Boltzmann equation in PET-MAD, on a structure that the potential relaxed and DFT didn't run on CaGa2As2 in R-3m, temperature: 300, grain: 50 finished: coherence fraction κC/κL at room temperature (MLIP, BTE) = 2 %, MLIP-BTE ratio of four-phonon to total scattering for heat-conducting modes at room temperature = 7 %, κ-weighted median phonon MFP (MLIP, BTE, 300 K) = 26.7 nm, direction-averaged κL for 50 nm grains at room temperature from the phonon BTE with an MLIP = 4.31 W/mK
Boltzmann equation in PET-MAD, on a structure that the potential relaxed and DFT didn't run on Y3PS3 in Pm-3m, temperature: 300 finished: coherence fraction κC/κL at room temperature (MLIP, BTE) = 2 %, MLIP-BTE ratio of four-phonon to total scattering for heat-conducting modes at room temperature = 7 %, κ-weighted median phonon MFP (MLIP, BTE, 300 K) = 93.8 nm
Boltzmann equation in PET-MAD, on a structure that the potential relaxed and DFT didn't run on orthorhombic AlF₇Ge in Imma, temperature: 300 finished: coherence fraction κC/κL at room temperature (MLIP, BTE) = 14 %, MLIP-BTE ratio of four-phonon to total scattering for heat-conducting modes at room temperature = 18 %, κ-weighted median phonon MFP (MLIP, BTE, 300 K) = 8.0 nm
Boltzmann equation in PET-MAD, on a structure that the potential relaxed and DFT didn't run on monoclinic calcium bromide in P2₁/c, temperature: 300 finished: coherence fraction κC/κL at room temperature (MLIP, BTE) = 21 %, MLIP-BTE ratio of four-phonon to total scattering for heat-conducting modes at room temperature = 7 %, κ-weighted median phonon MFP (MLIP, BTE, 300 K) = 9.7 nm
Boltzmann equation in PET-MAD, on a structure that the potential relaxed and DFT didn't run on trigonal Na₂O₆SiTe in P3̄1c, temperature: 300 finished: coherence fraction κC/κL at room temperature (MLIP, BTE) = 4 %, MLIP-BTE ratio of four-phonon to total scattering for heat-conducting modes at room temperature = 6 %, κ-weighted median phonon MFP (MLIP, BTE, 300 K) = 26.8 nm
Boltzmann equation in PET-MAD, on a structure that the potential relaxed and DFT didn't run on trigonal CaCd₂Sb₂ in P3̄m1, temperature: 300, grain: 50 finished: coherence fraction κC/κL at room temperature (MLIP, BTE) = 9 %, MLIP-BTE ratio of four-phonon to total scattering for heat-conducting modes at room temperature = 11 %, κ-weighted median phonon MFP (MLIP, BTE, 300 K) = 27.7 nm, direction-averaged κL for 50 nm grains at room temperature from the phonon BTE with an MLIP = 1.01 W/mK
Boltzmann equation in PET-MAD, on a structure that the potential relaxed and DFT didn't run on monoclinic CsSb₂Zn in P2₁/c, temperature: 300 finished: coherence fraction κC/κL at room temperature (MLIP, BTE) = 23 %, MLIP-BTE ratio of four-phonon to total scattering for heat-conducting modes at room temperature = 22 %, κ-weighted median phonon MFP (MLIP, BTE, 300 K) = 8.0 nm
Boltzmann equation in PET-MAD, on a structure that the potential relaxed and DFT didn't run on monoclinic lanthanum sulfide bromide in P2₁/c, temperature: 300 finished: coherence fraction κC/κL at room temperature (MLIP, BTE) = 10 %, MLIP-BTE ratio of four-phonon to total scattering for heat-conducting modes at room temperature = 8 %, κ-weighted median phonon MFP (MLIP, BTE, 300 K) = 6.3 nm